Computed values

DFT (r2SCAN) run on orthorhombic NiFe2 (Cmcm) finished: relative change in cell parameter a (%) for a relative volume change of 1% = 0.30, axial strain εb (%) at a volume strain of 1% = 0.41, percentage lattice strain Δc/c at 1% volume dilatation = 0.28
r²SCAN+U run on monoclinic NiSrP2O7 (P21/c) finished: calculated electronic band gap = 3.9 eV
HSE06 with spin–orbit coupling run on BaAgScSe2S (Cmcm) finished: relaxation-time-normalized electrical conductivity of the undoped crystal at 900 K = 6.2e-05 ×10¹⁸ per Ω m s
r²SCAN+rVV10 run on antiperovskite SnBa3O (Pm-3m) finished: E_f = -1.7 eV atom⁻¹
r²SCAN+U run on cubic VNb3Sr4O12 (Im-3m), O 1s level finished: electron binding energy with the Fermi level taken as zero = 530.69 eV
DFT (r2SCAN) run on orthorhombic PdSrBaO3 (Imm2) finished: αe = 2.51, binding energy of the electron polaron = 98 meV, valence-band Fröhlich constant = 4.34, polaron binding energy Ep (holes) = 186 meV, mean polar LO phonon energy = 38 meV
r²SCAN+rVV10 run on monoclinic germanium antimonide (C2/m), 600 K finished: median mean free path of heat carriers = 32 nm, median phonon group velocity (heat-carrying modes) = 1.7 km s⁻¹, median phonon scattering time for heat-carrying modes = 18 ps
DFT (r2SCAN) run on tetragonal RhLaAs (I41md) finished: mean on-site interatomic force constant (IFC) for La = 74 N/m, mean on-site interatomic force constant (IFC) for Rh = 105 N/m, mean on-site interatomic force constant (IFC) for As = 140 N/m
DFT (r2SCAN) run on fluorite-type mercuric fluoride finished: αe = 2.02, binding energy of the electron polaron = 87 meV, effective mass of the electron polaron = 0.46 mₑ, valence-band Fröhlich constant = 6.60, mean polar LO phonon energy = 42 meV
r²SCAN+U run on rhombohedral WCrF6 (R-3) finished: r.m.s. amplitude of thermal vibration of Cr along the c-axis at T = 298 K = 0.072 Å, root-mean-square displacement of chromium perpendicular to the c axis at 298 K = 0.077 Å, r.m.s. amplitude of thermal vibration of W along the c-axis at T = 298 K = 0.071 Å, root-mean-square displacement of tungsten perpendicular to the c axis at 298 K = 0.075 Å, r.m.s. amplitude of thermal vibration of F along the c-axis at T = 298 K = 0.114 Å, root-mean-square displacement of fluorine perpendicular to the c axis at 298 K = 0.107 Å
HSE06 with spin–orbit coupling run on Al2AsP (P-4m2), electrons finished: Seebeck coefficient α for a doping density of 1e+18/cm³ at 600 K = -443 μV/K, Seebeck coefficient α for a doping density of 1e+19/cm³ at 600 K = -252 μV/K, Seebeck coefficient α for a doping density of 1e+20/cm³ at 600 K = -113 μV/K
DFT (r2SCAN) run on monoclinic Hf3O3N2 (Cm) (remark: signs depend on the cell's orientation) finished: piezoelectric matrix element e11 (stress-charge form) = 0.03 C/m², piezoelectric matrix element e12 (stress-charge form) = 0.13 C/m², piezoelectric matrix element e13 (stress-charge form) = 0.19 C/m², piezoelectric matrix element e15 (stress-charge form) = 0.04 C/m², piezoelectric matrix element e24 (stress-charge form) = 0.13 C/m², piezoelectric matrix element e26 (stress-charge form) = 0.07 C/m²
DFT (r2SCAN) run on monoclinic Sr5BaO6 (C2/m), 300 K finished: lattice contribution to the thermal conductivity = 4.8 W/(m·K), phonon thermal conductivity of the isotopically pure crystal = 4.8 W/(m·K), κL at 100 nm grain size = 2.9 W/(m·K), phonon thermal diffusivity Dph = 2.3 mm²/s, volumetric heat capacity at constant volume = 2.10 MJ/(m³ K), Cv-weighted anharmonic phonon linewidth as % of frequency = 3.7
PBEsol on HSE06 bands with spin–orbit coupling run on BeO (P42/mnm), holes (remark: The power factor isn't converged with the carriers' mesh of wavevectors) finished: a-axis conductivity mass at 300 K = 1.4 mₑ, inertial (conductivity) effective mass parallel to c at 300 K = 2.9 mₑ
r²SCAN with spin–orbit coupling run on monoclinic Sn2Zn2SbP3 (C2) (remark: The undoped crystal's own electrons and holes change the coefficient by 10 μV/K or more up to 10¹⁸ per cm³ at 900 K, and the second set's often at heavier doping and lower temperature too. Those values hang on the gap, and on giving electrons and holes the same relaxation time. r2SCAN usually makes a gap too narrow. HSE06 gives these bands a gap of 1.00 eV) finished: thermoelectric power of the undoped crystal along its lowest-resistivity direction at 600 K = -132 μV/K, thermoelectric power of the undoped crystal along its lowest-resistivity direction at 900 K = -84 μV/K, S (undoped, second-best conducting axis, 600 K) = -312 μV/K, S (undoped, second-best conducting axis, 900 K) = -188 μV/K, Seebeck coeff. (intrinsic, 3rd most conductive direction, 600 K) = -469 μV/K, Seebeck coeff. (intrinsic, 3rd most conductive direction, 900 K) = -272 μV/K
DFT (r2SCAN) run on Mg2ZnF6 (P-3m1), at 300 K finished: median mean free path of heat carriers = 21 nm, median phonon group velocity (heat-carrying modes) = 2.8 km s⁻¹, median phonon scattering time for heat-carrying modes = 6.1 ps
DFT (r2SCAN) run on Tl3V5O14 (P31m) finished: maximum phonon wavenumber = 1052 cm-1, highest long-wavelength LO phonon frequency ωLO = 1050 cm-1, average phonon frequency = 355 cm-1, Debye characteristic temperature from the first moment of the phonon spectrum = 681 K, max. phononic bandgap width = 121 cm-1, phonon zero-point energy EZP = 66.0 meV/atom
r²SCAN+U+rVV10 run on CdI2-type VI2 (P-3m1), at 300 K finished: median mean free path of heat carriers = 49 nm, median phonon group velocity (heat-carrying modes) = 1.8 km s⁻¹, median phonon scattering time for heat-carrying modes = 22 ps
DFT (r2SCAN) run on monoclinic MoSmO4F (P21/c) (remark: 4f levels left out) finished: energy above hull (E_hull) = 1 meV/atom, crystallographic density Dx = 5.30 g/cm^3
DFT (r2SCAN) run on monoclinic Be2MgS3 (Cc), 600 K finished: phonon frequency at 50% of cumulative κ_lat (grain size 100 nm) = 105 cm-1, phonon frequency at 90% of cumulative κ_lat (grain size 100 nm) = 258 cm-1
r²SCAN and HSE06 run on Y2MnO2Se2 (P-4m2) (remark: signs depend on the cell's orientation) finished: piezoelectric charge constant (d15) = 15.8 pC/N, piezoelectric charge constant (d31) = 0.2 pC/N
DFT (r2SCAN) run on orthorhombic In3AsO7 (C2221) finished: static dielectric constant ε0 = 25
DFT (r2SCAN) run on monoclinic NbGa4O8 (C2/m) (remark: has imaginary modes) finished: wavenumber of the most imaginary phonon mode = -309 cm-1, maximum phonon wavenumber = 809 cm-1, highest long-wavelength LO phonon frequency ωLO = 808 cm-1
HSE06 with spin–orbit coupling run on orthorhombic WCaBa2N4 (Fddd), mobile electrons finished: Seebeck coefficient α for a doping density of 1e+18/cm³ at 600 K = -674 μV/K, Seebeck coefficient α for a doping density of 1e+19/cm³ at 600 K = -476 μV/K, Seebeck coefficient α for a doping density of 1e+20/cm³ at 600 K = -282 μV/K, Seebeck coefficient α for a doping density of 1e+21/cm³ at 600 K = -110 μV/K
hybrid DFT (HSE06) run on tetragonal Pt3PrB (P4mm) finished: intrinsic S at T = 300 K (DOS scattering model) = 2 μV/K, intrinsic S at T = 600 K (DOS scattering model) = 4 μV/K, intrinsic S at T = 900 K (DOS scattering model) = 7 μV/K
r²SCAN with spin–orbit coupling run on La2H5 (I41/amd), holes (remark: The undoped crystal's own electrons and holes change the coefficient by 10 μV/K or more up to 10²¹ per cm³ at 300 K, up to 10²¹ at 600 K and up to 10²¹ at 900 K, and the second set's often at heavier doping and lower temperature too. Those values, of which some even have their sign reversed, hang on the overlap, and on giving electrons and holes the same relaxation time. r2SCAN can close a real gap. HSE06 gives these bands no gap) finished: Seebeck coefficient α for a doping density of 1e+18/cm³ at 600 K = -12 μV/K, Seebeck coefficient α for a doping density of 1e+19/cm³ at 600 K = -12 μV/K, Seebeck coefficient α for a doping density of 1e+20/cm³ at 600 K = -11 μV/K, Seebeck coefficient α for a doping density of 1e+21/cm³ at 600 K = -6 μV/K
DFT (r2SCAN) run on cubic NbCa6O8 (Fm-3m) finished: single-axis rms displacement u_rms (Ca, 0 K) = 0.046 Å, single-axis rms displacement u_rms (Nb, 0 K) = 0.032 Å, single-axis rms displacement u_rms (O, 0 K) = 0.057 Å
DFT (r2SCAN) run on tetragonal Sn2Ru (I4/mcm) finished: bulk resistivity at room temperature = 19 μΩ cm
DFT (r2SCAN) run on ScHfTaO6 (P42nm) finished: static dielectric constant ε0 = 31
r²SCAN with spin–orbit coupling run on trigonal Ag2SrS2 (P-3m1), hole-type charge carriers finished: Seebeck coefficient α for a doping density of 1e+18/cm³ at 600 K = 722 μV/K, Seebeck coefficient α for a doping density of 1e+19/cm³ at 600 K = 524 μV/K, Seebeck coefficient α for a doping density of 1e+20/cm³ at 600 K = 330 μV/K, Seebeck coefficient α for a doping density of 1e+21/cm³ at 600 K = 154 μV/K
DFT (r2SCAN) run on tetragonal GaIr2Nb2Sb (I-42d) finished: r.m.s. amplitude of thermal vibration of Sb along the c-axis at T = 298 K = 0.061 Å, root-mean-square displacement of antimony perpendicular to the c axis at 298 K = 0.060 Å
HSE06 with spin–orbit coupling run on ThGa2 (I41/amd), holes finished: peak τ-scaled power factor σS²/τ at 300 K = 41 ×10¹⁰ W/(m K² s), peak τ-scaled power factor σS²/τ at 600 K = 93 ×10¹⁰ W/(m K² s), peak τ-scaled power factor σS²/τ at 900 K = 110 ×10¹⁰ W/(m K² s)